trigonal Os₈Sc₃Lu [P3m1]
functional: PBEsol
formation energy: -0.36 eV per atom

AsN [Cmc21]
functional: LDA
formation energy: 0.16 eV per atom

rhombohedral SnGeSe₂ [R3m]
functional: SevenNet-l3i5 (machine-learned potential)
formation energy: -0.33 eV per atom

orthorhombic NiZrGe₂ [Pmn2₁]
functional: PBEsol
remark: doubtful: it includes the strain energy of another functional's geometry
formation energy: -0.52 eV per atom